Calculated properties

Calculations on one impact of a neutral 50 eV Ar atom on monolayer MoS2 (angle to normal: 75°, impact parameters: 1.18 Å and 0.63 Å (two top-layer S atoms), slab temperature: 0 K, depth origin: topmost host atom, positive downward) with r2SCAN molecular dynamics (remark: one trajectory, not a mean) yield a depth coordinate of the projectile at time 0.8 fs of -3.64 Å, a depth coordinate of the projectile at time 5 fs of -3.47 Å, a depth coordinate of the projectile at time 9.2 fs of -3.30 Å, a depth coordinate of the projectile at time 13.4 fs of -3.13 Å, a depth coordinate of the projectile at time 17.6 fs of -2.97 Å and a depth coordinate of the projectile at time 21.8 fs of -2.80 Å.